First-principles data

formula  system  method  remark  result
Pca2_1 Hf₀.₅Zr₀.₅O₂ (010) slab in vacuum (6 cation layers)  polarization along the c axis, alternating Hf/Zr layers, coverage of 2 NH₃ per 27 Å² on each surface  r2SCAN+rVV10  not checked against measurements; sensitive to the arrangement of H; the k-mesh can miss a band edge  EA (bulk band edge, mean of both faces) -0.06 eV
Pca2_1 ZrO₂ (111) slab in vacuum (5 cation layers)  c-axis polarization, 46 Å² cell, 2 H₂O added to each surface, 1 H⁺ relocated from the positively poled to the negatively poled surface  r2SCAN+rVV10  not checked against measurements; sensitive to the arrangement of H; the k-mesh can miss a band edge  electron affinity χ of the positively poled surface, referenced to the bulk conduction band minimum 1.72 eV; bulk-based EA of the negatively polarized surface 2.19 eV
Pca2_1 HfO₂ (101) slab in vacuum (8 cation layers)  polar axis ∥ c, 1 O removed and 1 NH put in instead at each surface of a 36 Å² cell  one-shot HSE06 on r2SCAN+rVV10 orbitals and geometries  not checked against measurements; it may have no barrier to the lower form; sensitive to the arrangement of H; only metastable; the k-mesh can miss a band edge  electron affinity χ of the positively poled surface, referenced to the bulk conduction band minimum -0.06 eV; bulk-based EA of the negatively polarized surface 1.80 eV